Calculated properties

Q: What does PBEsol + Kubo-Greenwood give for randomly placed Cr atoms on W sites in W [Im-3m] (25.0 defects per 100 lattice sites, static lattice, directionally averaged) (remark: the extrapolation to zero broadening is over 20% unsure; spin-orbit coupling, which is left out, would probably raise it)?
A: The residual resistivity is 5.0 μΩ cm and the residual resistivity per defect concentration is 0.20 μΩ cm per % of sites.

Task: estimate the LDA + Kubo-Greenwood on PBEsol geometries result for randomly placed In atoms on Si sites in TiSi2 [Fddd] (4% of Si sites, equivalent to 2.9 per 100 total lattice sites, no thermal vibrations, isotropic average).
Answer: residual resistivity 18.0 μΩ cm and residual resistivity per defect concentration 6.3 μΩ cm per % of sites

Q: What does LDA + Kubo-Greenwood on PBEsol geometries give for randomly placed Mo atoms on Al sites in Al [Fm-3m] (12.0 defects per 100 lattice sites, static lattice, directionally averaged)?
A: The residual resistivity is 96.9 μΩ cm and the residual resistivity per defect concentration is 8.1 μΩ cm per % of sites.